| compound | space group | case | functional | E_m for B vacancy migration (ML potential) [eV] | B vacancy migration barrier for 3D diffusion (machine-learning potential) [eV] |
|---|---|---|---|---|---|
| Co3ScB2 | No. 191 | ion: B, by: vacancy | the learned potential PET-OMat (on structures that it relaxed and DFT didn't) | 1.81 | 3.80 |